Within r²SCAN+U, tetragonal BaErMn$_2$O$_5$ (P4/nmm) is found to have a g(E$_F$) of 0.070 per eV per atom.
monoclinic Ta$_5$VC$_6$ (C2/m) was studied in DFT (r2SCAN), where its g(E$_F$) equals 0.30 per eV per atom.
Within DFT (r2SCAN), tetragonal Sc$_3$ZnAl$_2$ (P4/mmm) is found to have a g(E$_F$) of 0.50 per eV per atom.
Zr2ZnAl3 (R-3m) was studied in DFT (r2SCAN), where its g(E$_F$) equals 0.42 per eV per atom.
Within DFT (r2SCAN), cubic CoPt$_7$ (Fm-3m) is found to have a g(E$_F$) of 0.94 per eV per atom.
Within DFT (r2SCAN), trigonal Sc$_3$Pt$_2$Zn (P-3m1) is found to have a g(E$_F$) of 0.55 per eV per atom.
Within DFT (r2SCAN), Sc8NiGa2 (C2/m) is found to have a g(E$_F$) of 0.81 per eV per atom.
Within DFT (r2SCAN), orthorhombic SrMg$_2$Zn (Cmcm) is found to have a g(E$_F$) of 0.54 per eV per atom.
Within DFT (r2SCAN), hexagonal W$_2$Fe$_3$Co (P6$_3$/mmc) is found to have a g(E$_F$) of 0.76 per eV per atom.
Within DFT (r2SCAN), monoclinic Ca$_3$PtZn$_3$ (C2/m) is found to have a g(E$_F$) of 0.54 per eV per atom.
Within DFT (r2SCAN), tetragonal ordered Hf$_{0.5}$Zr$_{0.5}$CoIrZn (P-4m2) is found to have a g(E$_F$) of 0.34 per eV per atom.
Zr3PtC (Cmcm) was studied in DFT (r2SCAN), where its g(E$_F$) equals 0.52 per eV per atom.